Simulation summary

We ran r²SCAN+D3(BJ) on MgSnO₂ [P4mm] (at p = 6 GPa) and found that its calculated VBM–CBM gap is 1.6 eV.

We ran DFT (PBE) on Fe₂PtNi [Cmmm] (uniaxial strain ∥ [001]: -1%) and found that its DOS near EF (about ±0.2 eV) is 0.634 states/eV per atom, its Fermi-surface average of vF is 4.261 10⁵ m/s, its degree of spin polarisation around EF is -45.32 %, its largest atomic spin magnetic moment is 2.744 Bohr magnetons, its strain energy per atom is 1.299 meV atom⁻¹ and its tension-positive uniaxial stress is -3.287 GPa.